First-principles data

Compound, Space group, Case, Functional, Atomic volume [A^3/atom]
InGaSTe, Pmn21, -3% uniaxial strain along [100], PET-OMAD-S (machine-learned potential), 25.1
Mn3Fe5, Cmm2, -, MEAM (force field), 12.0
Ti3WO8, C2/m, -, PET-OMat-S (machine-learned potential), 11.1
TiSi, Cmmm, under uniaxial strain of +2% in the [001] direction, PBEsol, 14.2